According to r2SCAN, CdBe3S3Te (R3m) has a ΔH_f of -0.8 eV atom⁻¹. According to optB88-vdW, Ag1 O5 Se2 (C2/c) (remark: doubtful: it includes the strain energy of another functional's geometry) has a ΔH_f of -0.4 eV atom⁻¹. According to PBEsol, Ag2 Cu3 Sn1 (Amm2) has a ΔH_f of 0.0 eV atom⁻¹. According to PBEsol, Au1 Cu2 In2 Ni1 Zr2 (P-4m2) has a ΔH_f of -0.4 eV atom⁻¹. At the PBEsol+D3(BJ) level, Rb2Sn2SbBi (P3m1) shows a ΔH_f of -0.3 eV atom⁻¹. At the r2SCAN level, Au6 Cu5 (Immm) shows a ΔH_f of 0.0 eV atom⁻¹. At the rev-vdW-DF2 level, Ba1 In2 O4 (R-3m) shows a ΔH_f of -2.0 eV atom⁻¹. According to LDA, Ge4 Pt1 V2 (R-3m) (remark: doubtful: it includes the strain energy of another functional's geometry) has a ΔH_f of -0.1 eV atom⁻¹. At the r2SCAN level, As1 Au1 O6 Sr2 (C2/m) shows a ΔH_f of -1.9 eV atom⁻¹. At the PBEsol level, ordered Hg0.6Zn0.4Te (R-3m) shows a ΔH_f of -0.1 eV atom⁻¹. According to SevenNet-l3i5 (machine-learned potential), ordered Cs1.5Rb0.5O (P-4m2) has a ΔH_f of -0.9 eV atom⁻¹. According to r2SCAN+D4, Bi1 In2 Te1 (R-3m) has a ΔH_f of -0.2 eV atom⁻¹. At the r2SCAN+SOC level, As1 Se5 Zr4 (C2/m) (remark: doubtful: it includes the strain energy of another functional's geometry) shows a ΔH_f of -1.5 eV atom⁻¹. According to PBEsol, Pd4Co3Sn2 (C2/m) has a ΔH_f of -0.2 eV atom⁻¹. At the LDA level, Ir1 Ru5 Ta1 Ti1 (Pmm2) (remark: doubtful: it includes the strain energy of another functional's geometry) shows a ΔH_f of -0.3 eV atom⁻¹. At the PBEsol level, Al2 Ga1 Mg1 Zn1 (I4mm) shows a ΔH_f of -0.1 eV atom⁻¹.